First-principles data

HgZnTe2 [Pna21] by r²SCAN+rVV10 -> electron density of states mass 0.058 m_e, effective density of conduction states at 300 K 3.5e+17 per cm³, distance to the next conduction band 0.54 eV, hole mass 0.70 m_e, hole density of states mass 1.1 m_e, effective density of valence states at 300 K 2.8e+19 per cm³
Rb₂HgNpCl₆ [R3̄] by r²SCAN+rVV10 -> electron density of states mass 15 m_e, effective density of conduction states at 300 K 1.5e+21 per cm³, distance to the next conduction band of its spin 0.00 eV, distance to the conduction bottom of the other spin 0.48 eV, hole mass 1.9 m_e, hole density of states mass 1.2 m_e
Fe₄OF₆ [P4₂/nmc] by r²SCAN+U -> electron density of states mass 0.49 m_e, effective density of conduction states at 300 K 8.7e+18 per cm³, distance to the next conduction band of its spin 0.60 eV, hole density of states mass 36 m_e, effective density of valence states at 300 K 5.3e+21 per cm³, distance to the next valence band of its spin 0.00 eV
Tc(CO)₃(OH)·H₂O [I4̄] by r²SCAN+rVV10 -> electron density of states mass 3.7 m_e, effective density of conduction states at 300 K 1.8e+20 per cm³, distance to the next conduction band 0.08 eV, hole density of states mass 27 m_e, effective density of valence states at 300 K 3.4e+21 per cm³, distance to the next valence band 0.00 eV